Computed values

1. Sn2CGe [P-4m2, no. 115]: DFT-PBEsol formation energy 0.59 eV/atom
2. K2HgSe [Fm-3m, no. 225]: WC formation energy -0.75 eV/atom
3. Hf2Sn [I4/mmm, no. 139]: N12 formation energy -0.41 eV/atom
4. CdBeZn2S4 [P3m1, no. 156]: DFT-PBEsol formation energy -0.78 eV/atom
5. Sr2Cd4AlInSi2 [C2, no. 5]: DFT (LDA) (remark: doubtful: it includes the strain energy of another functional's geometry) formation energy -0.29 eV/atom
6. V4TeSe [Imma, no. 74]: DFT (LDA) formation energy -0.31 eV/atom
7. Sr2PtSe [P4/mmm, no. 123]: PET-MAD-S 1.6 (machine-learned potential) formation energy -1.48 eV/atom
8. In2GaAlSbAs3 [P1]: DFT (LDA) (remark: doubtful: it includes the strain energy of another functional's geometry) formation energy -0.23 eV/atom